[HSE06-D3(BJ)//r2SCAN+rVV10] Si(111), with one H on each top Si atom, reaction Si-H* + AlCl3 → Si-AlCl2* + HCl (ligand exchange on a hydrogen-ended surface), 1.15 nm² cell (remark: not checked against measurements): Ea (from the adsorbed state) = 1.50 eV, transition-state energy relative to the separated reactants = 0.69 eV, reverse activation energy relative to the adsorbed products = 0.49 eV, overall barrier Eb (biggest climb from any state to a downstream state, up to and including desorption) = 1.51 eV
[HSE06-D3(BJ)//r2SCAN+rVV10] amorphous SiO2 surface with 4.1 OH nm⁻², etch step (*O)SiF3 + HCl(g) → *OH + SiClF3(g) (HCl breaking the last Si-O back bond; once the site has reacted with 2 HF), at a site where one Si atom starts bonded to F at 1.56, F at 1.57, F at 1.57, O at 1.60 Å, 1.45 nm² cell (remark: r2SCAN+rVV10 missed its lab check on barriers; one patch of a glass that a learned potential made; one site of one small amorphous model; the surface is metastable, as it has a lower form): intrinsic activation energy (relative to the adsorbed reactant) = 1.34 eV, transition-state energy relative to the separated reactants = 0.93 eV, reverse activation energy from the adsorbed products = 0.85 eV
[ωB97M-V//r2SCAN+rVV10] a-Si3N4 with 4.3 NH2/nm² and 4.3 NH/nm², reaction NH2* + BuNH2 → C4H10N* + NH3 (BuNH2 = butylamine), 1.16 nm² cell (remark: r2SCAN+rVV10 missed its lab check on barriers; a higher saddle may lie on the way; its edge-sharing tetrahedra may be unusually reactive; one patch of a glass that a learned potential made; the slab has a lower form): Ea from the adsorbed state = 1.93 eV, transition-state energy relative to the separated reactants = 1.01 eV
[HSE06-D3(BJ)//r2SCAN+rVV10] clean Si0.5Ge0.5(001)-(2×1) surface of a layer commensurate with the silicon lattice (−2.0% in-plane strain), reaction BH3(g) → BH2* + H* (dissociative adsorption) at the two atoms of one dimer (bare Si and bare Si), 2.36 nm² cell (remark: r2SCAN+rVV10 missed its lab check on barriers; one random arrangement of the alloy): activation barrier from the adsorbed state = 0.09 eV, transition-state energy relative to the separated reactants = -1.98 eV, barrier for the reverse reaction = 0.01 eV